{"compound": "Rh-Al compound Rh8Al", "space_group": "I4/mmm", "system": "(110) face, t_film = 5.7 Å", "method": "r2SCAN meta-GGA", "density of states within about 0.2 eV of the Fermi energy [states/eV per atom]": 1.380}
{"compound": "HfZrCTe", "space_group": "P-3m1", "system": "(11-20) face, t_film = 8.7 Å", "method": "rev-vdW-DF2", "density of states within about 0.2 eV of the Fermi energy [states/eV per atom]": 0.590}
{"compound": "Ti-Ta compound TiTa", "space_group": "Cmmm", "system": "(100) face, t_film = 4.6 Å", "method": "HSE12", "remark": "doubtful", "density of states within about 0.2 eV of the Fermi energy [states/eV per atom]": 0.994}
{"compound": "Ru-Pt compound RuPt", "space_group": "P4/mmm", "system": "(110) face, t_film = 11.4 Å", "method": "r2SCAN meta-GGA", "density of states within about 0.2 eV of the Fermi energy [states/eV per atom]": 1.395}
{"compound": "BaRh2B2 (barium rhodium boride)", "space_group": "I4/mmm", "system": "(101) face, t_film = 7.3 Å", "method": "rev-vdW-DF2", "remark": "doubtful", "density of states within about 0.2 eV of the Fermi energy [states/eV per atom]": 0.377}
{"compound": "Mg-Ag-Ga compound Mg4AgGa5", "space_group": "P4/mmm", "system": "(110) face, t_film = 4.2 Å", "method": "DFT (PBEsol)", "remark": "doubtful", "density of states within about 0.2 eV of the Fermi energy [states/eV per atom]": 0.387}
{"compound": "Mn-Zn-Ga compound Mn5ZnGa4", "space_group": "P4/mmm", "method": "DFT (PBEsol)", "remark": "doubtful", "density of states within about 0.2 eV of the Fermi energy [states/eV per atom]": 0.540}
{"compound": "V-Cu-Al compound VCuAl", "space_group": "P4/nmm", "system": "(001) face, t_film = 8.4 Å", "method": "DFT-LDA", "density of states within about 0.2 eV of the Fermi energy [states/eV per atom]": 0.613}
{"compound": "BaY2S3 (barium yttrium sulfide)", "space_group": "P-3m1", "system": "(10-10) face, t_film = 13.8 Å", "method": "DFT (PBEsol)", "density of states within about 0.2 eV of the Fermi energy [states/eV per atom]": 0.475}
{"compound": "Au-Cu compound Au5Cu", "space_group": "P4/mmm", "system": "(110) face, t_film = 8.1 Å", "method": "DFT (PBEsol)", "density of states within about 0.2 eV of the Fermi energy [states/eV per atom]": 0.320}
{"compound": "Mg-Y-Pd-Sn compound MgYPd4Sn2", "space_group": "R-3m", "method": "HSE06 hybrid DFT", "density of states within about 0.2 eV of the Fermi energy [states/eV per atom]": 0.336}
{"compound": "Pd-Au-Al compound Pd4Au3Al", "space_group": "I4/mmm", "method": "WC", "density of states within about 0.2 eV of the Fermi energy [states/eV per atom]": 0.202}
{"compound": "Pt-Cu compound Pt3Cu2", "space_group": "P-3m1", "method": "BEEF-vdW", "density of states within about 0.2 eV of the Fermi energy [states/eV per atom]": 0.770}
{"compound": "Rh-Cu-Al compound RhCu3Al6", "space_group": "P3m1", "system": "(11-20) face, t_film = 4.1 Å", "method": "r2SCAN+D3(BJ)", "density of states within about 0.2 eV of the Fermi energy [states/eV per atom]": 0.464}
{"compound": "Y-Pd-Al compound Y2Pd2Al", "space_group": "P4/mbm", "method": "SCAN+rVV10", "density of states within about 0.2 eV of the Fermi energy [states/eV per atom]": 0.595}
{"compound": "Mg2Tl", "space_group": "P-62m", "system": "(10-10) surface, 21.1 Å film", "method": "DFT-LDA", "density of states within about 0.2 eV of the Fermi energy [states/eV per atom]": 0.353}
{"compound": "Y2RuF2 (yttrium ruthenium fluoride)", "space_group": "I4/mmm", "method": "vdW-DF-C09", "density of states within about 0.2 eV of the Fermi energy [states/eV per atom]": 0.220}
{"compound": "Ti-Ir-Cu compound Ti4IrCu", "space_group": "P4/mmm", "system": "(110) face, t_film = 6.4 Å", "method": "MGGAC", "density of states within about 0.2 eV of the Fermi energy [states/eV per atom]": 1.081}
{"compound": "Ca-Mg-Al compound Ca3Mg2Al7", "space_group": "C2/m", "system": "(100) face, t_film = 4.6 Å", "method": "r2SCAN meta-GGA", "remark": "doubtful", "density of states within about 0.2 eV of the Fermi energy [states/eV per atom]": 0.477}
{"compound": "YRh2Zn2", "space_group": "P4/mbm", "system": "(100) surface, 7.2 Å film", "method": "DFT (PBEsol)", "density of states within about 0.2 eV of the Fermi energy [states/eV per atom]": 0.512}
{"compound": "La-Au-Ag compound La2Au4Ag3", "system": "thin film exposing the (001) face, thickness: approx. 7 Å, indexing: ordered cell, substitution: Zn for outermost Au", "method": "DFT (PBEsol)", "density of states within about 0.2 eV of the Fermi energy [states/eV per atom]": 0.845}
{"compound": "ScZnIn2", "space_group": "Cmcm", "method": "DFT (PBEsol)", "density of states within about 0.2 eV of the Fermi energy [states/eV per atom]": 0.369, "G_Hill [GPa]": 33.71, "Young's modulus E in the Hill approximation [GPa]": 87.83, "νH": 0.303, "aggregate compressional wave velocity VP [km/s]": 4.100, "polycrystalline transverse sound velocity [km/s]": 2.181}
{"compound": "Ta-Mo compound TaMo", "space_group": "I4/mmm", "system": "(110) face, t_film = 14.4 Å", "method": "BEEF-vdW", "density of states within about 0.2 eV of the Fermi energy [states/eV per atom]": 0.919}
{"compound": "Sr-Ca-Ag compound SrCaAg", "space_group": "I4mm", "system": "(100) face, t_film = 5.7 Å", "method": "DFT-LDA", "density of states within about 0.2 eV of the Fermi energy [states/eV per atom]": 0.795}